## Hf₂PtSe₃Te₃ (space group Cm), atomically thin sheet, 2L
vdW-DF2 results
remark: doubtful: the cells may differ in a second way, such as a distortion that only some of them made, so their differences needn't come from the stated change
CBM depth below vacuum: 4.7 eV

## La₃IrAu intermetallic (space group Cmcm), (100) surface, t_film = 8.3 Å
HSEsol results
workfunction: 2.8 eV